Calculations on Hg3S2Se4Zn3 (C2) with r²SCAN+rVV10 yield a hydrogenic donor ionization energy ED of 9.8 meV, a donor Bohr radius of 46.5 angstrom and a total (electronic + ionic) dielectric constant ε0 for screening of a point charge of 15.8.

Calculations on FI13Nb6 (120) (Aea2) with r²SCAN+rVV10 yield a specific surface energy of 0.19 J/m².

Calculations on PdRuSbTe3 (Pca2_1) with r²SCAN+rVV10 yield a net magnetization of 0.00 μB/atom.

With r²SCAN, we obtain for Cl4Ge2MgSe (P3m1) an incompressibility of 14 GPa.

With r²SCAN, we obtain for As3Hf6Rh7Te4 (3-1-21) (R3) (remark: may be polar) a specific surface energy of 1.50 J/m².

Calculations on C2HfSc3 (P-3m1) with r²SCAN yield a V/N of 17.2 Å^3/atom.

Calculations on Ba3N8O6P6 (10-10) (P-3) with r²SCAN+rVV10 (remark: about 1.9 eV less on a face of like energy) yield a semilocal IP of 5.20 eV and an electron affinity Eea calculated with a semilocal XC functional of 0.09 eV.

Calculations on Cs3OSb (P-4m2) with HSE yield a computed Eg of 0.98 eV.

With r²SCAN+rVV10, we obtain for CsInS6Se2Sn3 (P-3m1) a computed Eg of 1.52 eV.

With the study of a defect (r²SCAN, against HSE06's band edges, with one trapped carrier's self-interaction removed), we obtain for a vacancy on the sodium sublattice (V_Na) in AlHfNaO4 (Pnma) a ΔHf of the defect at EF = E_VBM + Eg/2 in its most favorable growth limit of 0.41 eV.

Calculations on Cu3Ge (I4/mmm) with r²SCAN yield a V/N of 12.4 Å^3/atom.

Calculations on Cs4KBiTaO3 (Cmc21) with a learned potential, on slabs that it relaxed and DFT didn't yield an area-weighted surface energy of the Wulff shape (MLIP-relaxed slabs, no DFT relaxation) of 0.20 J/m², a fractional contribution of the dominant facet family to the Wulff surface area, using MLFF-relaxed rather than DFT-relaxed slabs of 44 %, a flatness of the Wulff polyhedron based on surface slabs relaxed only with a machine-learned force field of 1.09, a Wulff shape elongation (MLIP-relaxed slabs, no DFT relaxation) of 1.19 and a Wulff particle sphericity Ψ (surface slabs relaxed by a machine-learning force field, not DFT) of 0.92.